Computed values

RPBE//rev-vdW-DF2 gives SiICH2CHCH2 adsorbed on Ni-terminated δ-Ni2Si(100) (axes b < a < c) (remark: the same calculation in rev-vdW-DF2 missed its lab check) a formation energy referenced to gas-phase CH4, SiH4, HI and H2 of 1.42 eV.

r²SCAN+rVV10//rev-vdW-DF2 predicts that Mo(N(CH3)2)3(NH3) adsorbed on Mo/N-terminated β-Mo2N(001) (remark: the same calculation in rev-vdW-DF2 missed its lab check) has a ΔE_form (ref. Mo(s), CH4(g), NH3(g), H2(g)) of 2.96 eV.

optB88-vdW//rev-vdW-DF2 gives CH2CH(C)O/Mo(321) (remark: the same calculation in rev-vdW-DF2 missed its lab check) a formation energy relative to CH4(g), H2O(g) and H2(g) of 1.53 eV.

rev-vdW-DF2 gives adsorbed CH2C on Si–Ti-terminated C54-TiSi2(131) (lattice constants ordered a < b < c) (remark: this method missed its lab check) an energy of formation from CH4(g) and H2(g) of 1.70 eV.

r²SCAN+rVV10//rev-vdW-DF2 predicts that the CCHCHCHC–MoSi2(110) adsorption system (tetragonal substrate, molybdenum/silicon surface termination) (remark: the same calculation in rev-vdW-DF2 missed its lab check) has an energy of formation from CH4(g) and H2(g) of 5.83 eV.

r²SCAN+rVV10//rev-vdW-DF2 gives CHCC(O)CCHCHC/Ir(111) (remark: the same calculation in rev-vdW-DF2 missed its lab check) a formation energy relative to CH4(g), H2O(g) and H2(g) of 8.50 eV.

HISS gives oxygen interstitial in a-InGaZnO4 (at a site where it rests at charge 0 as a peroxide ion, with O bonded to Ga at 1.85 Å, In at 2.28 Å, In at 2.29 Å, and O bonded to Zn at 1.96 Å, In at 2.22 Å, Fermi level at the conduction band minimum, against ½O2) (remark: a learned potential made the glass; not checked against measurements, and a related check on crystals missed; one site in one model) a charged-state formation energy (q = 0) of 1.08 eV and a charged-state formation energy (q = -2) of -1.84 eV.

r²SCAN gives Rh divacancy in cubic metallic rhodium [Fm-3m] (remark: this method missed its lab check on diffusion in compounds, but not in pure metals) a formation energy E_f of 3.57 eV.